DFT results

compound, space group, system, theory, remark, result
the reaction Ta(CH3O)3(NH2)* → Ta(CH3O)3* + NH2* on N-terminated ε-TaN(10-11), -, -, RPBE//rev-vdW-DF2, -, activation barrier relative to the adsorbed reactant 0.76 eV
Al-terminated θ-CuAl2(100) with one adsorbed F atom per cell, -, "cut with its top layer 1.09 Å above the next (Al) layer, 115 Å² surface cell", DFT-r2SCAN, the bare face reconstructs in this cell, "mean Al-F bond length at the interface with the substrate, added-atom bonds only 1.67 Å"
gaseous IrCp(OH2)⁺, -, cation of: aqua(cyclopentadienyl)iridium, ωB97M-V//ωB97X-D3(BJ), -, spin degeneracy of the electronic ground state 2
TaSi2, P6_222, "Ag solute, chemical potentials bounded by the elemental phases or spontaneous vacancy formation, competing compounds not considered", PBEsol on r2SCAN geometries, the same calculation in r2SCAN missed its lab check, "equilibrium activation energy Q for diffusion via Si vacancies in the Ta-rich limit, measured from its lowest-energy site 2.31 eV; equilibrium activation energy for diffusion by the Si vacancy mechanism, relative to its most stable site (Si-rich limit) 3.20 eV"
interstitial O in amorphous In-Zn oxide (In:Zn = 2:1), -, "at a site where it rests at charge 0 as a peroxide ion, with O bonded to Zn at 2.03 Å, In at 2.18 Å, Zn at 2.44 Å, and O bonded to Zn at 2.09 Å, In at 2.28 Å, In at 2.56 Å", HSE06 (relaxed in HSE06), "a learned potential made the glass; not checked against measurements, and a related check on crystals missed; one site in one model", effective correlation energy U -0.85 eV
precursor complex in the gas-phase ligand metathesis of HfF4 with SiH3N(CH3)2 yielding Hf(N(CH3)2)F3 and SiH3F, -, 2S+1 = 1, PW6B95-D3(BJ)//ωB97X-D3(BJ), not checked against measurements, relative enthalpy ΔH at 298 K (isolated reactants taken as zero) -88.4 kJ/mol
cleavage of the RhH2–O bond in gas-phase Rh(O)H2, -, -, PBE0-D3(BJ)//ωB97X-D3(BJ), not checked against measurements, 0 K bond dissociation energy 3.32 eV
gas-phase reaction BiH2(iBu) → BiH2 + iBu, -, -, ωB97M(2)//PBE0-D3(BJ), not checked against measurements, bond dissociation enthalpy (BDE) at 298 K 200.5 kJ/mol
gas-phase reaction CH3C(O)OH + Si(O)(OSiH3)3 → CH2C(O)OH + Si(OH)(OSiH3)3, -, "second reactant: a molecular model of a non-bridging oxygen, which is an Si-O radical; surface modeled: silica", ωB97X-D3(BJ), -, "entropy of activation at 298 K and 1 bar (doublet pathway, from separated reactants) -221.0 J/(mol K); vibrational zero-point component of Δ‡H on the doublet PES referenced to the separated reactants -6.1 kJ/mol"
fluorinated hexagonal wurtzite (P6_3mc) ZnO(10-10) with 11.9 F/nm², -, "ligand transfer F* + B(CH3)3 → CH3* + BF(CH3)2, which hands CH3 to a top Zn atom (originally bonded to 4 F and 1 O), surface unit cell of 1.34 nm²", transition-state theory on HSE06-D3(BJ)//r2SCAN+rVV10, "r2SCAN+rVV10 missed its lab check on barriers; the surface is metastable, as it has a lower form", "log10 k (k in s⁻¹) at 150 °C, starting from the adsorbed state 5.5; log10 k (k in s⁻¹) at 250 °C, starting from the adsorbed state 7.0; log10 k (k in s⁻¹) at 350 °C, starting from the adsorbed state 7.9"
"β-Si3N4(0001) (6.0 NH2/nm², 6.0 NH/nm²)", -, "Hf atom (bonded to 4 Br, and to N of the surface) of intact adsorbed HfBr4, coverage 0.67 × 10¹⁴ cm⁻²", PBEsol ΔSCF on r2SCAN+rVV10 geometries, "its lab check passed, but had no case like this; its calibration, in a metal, may not carry over; less sure, as electrons probably drifted into a level that the hole pulls down; less sure for a transition metal in a compound", "Hf 4f7/2 core-level binding energy (CLBE, from the surface's pre-adsorption vacuum level, aligned to one measured peak) 20.91 eV"
low-density a-InGaZnO4 model with ρ = 5.53 g·cm⁻³, -, "O atom (neighbours Ga at 1.91 Å (which has 3 O), Zn at 1.95 Å (3 O), Zn at 2.06 Å (4 O), Zn at 2.14 Å (4 O); 2.7 Å from the defect) at an O vacancy (charge +1; the missing O was bonded to 2 Ga and 3 Zn; nearest metals Ga at 1.6 Å, Zn at 2.3 Å, Zn at 2.4 Å, Ga at 2.4 Å and Zn at 2.4 Å)", DFT-r2SCAN, not checked against measurements; a learned potential made the glass; this form is never the stable one in HSE06, A_iso(¹⁷O) -88.0 MHz; principal value of A(¹⁷O) with the smallest magnitude -75.0 MHz; ¹⁷O HFC tensor principal value of intermediate magnitude -75.0 MHz; ¹⁷O hyperfine coupling Azz (largest-magnitude principal value) -115 MHz
"Ru (0001), bare", -, "reaction Ru(tmm)(CO)3 → Ru(tmm)(CO)2* + CO* (Ru(tmm)(CO)3 = tricarbonyl(trimethylenemethane)ruthenium) at a full inhibitor layer of benzotriazole (bound by benzotriazole → C6H5N3*; 1.9 per nm²), 1.57 nm² slab cell, gas phase at 10 Pa", transition-state theory on optB88-vdW//r2SCAN+rVV10, "not checked against measurements; from a constrained structure, not a true saddle; the inhibitors move aside, over an unknown barrier; with estimated vibrations", log10(k_rev/s⁻¹) at 250 °C 8.0; log10 of the reactive sticking coefficient at 250 °C 0.0
beta-Ga2O3, C2/m, "iron on the gallium site, Ga site in a shell of 6 O, mean radius 2.00 Å, charge states +1 and 0 with net moments of 4 μB and 5 μB respectively", r2SCAN + one-dimensional multiphonon theory with HSE06 coupling, "the spin is unsure; the host also self-traps holes; from an extrapolated curve; such values missed their lab check badly, and real capture can be far faster", "direct multiphonon hole capture cross-section at 300 K, charge state 0 6.4e-16 cm²"
the reaction NH3* → NH2* + H* on Ni/Si-terminated NiSi(111), -, -, optB88-vdW//rev-vdW-DF2, not checked against measurements, reaction energy at infinite separation of the adsorbed species -0.57 eV
"slab model of the orthorhombic Pca21 HfO2 (001) surface (free-standing, 2 cation layers)", -, "polar c axis, 26 Å² surface cell with 2 H2O adsorbed per face and 1 H⁺ moved from the P+ face to the P− face", r2SCAN+rVV10, not checked against measurements, "layer-averaged cation Bader charge (cation layer 1, numbered from the positive face of the polarisation) 2.67 e; layer-averaged cation Bader charge (cation layer 2, numbered from the positive face of the polarisation) 2.67 e"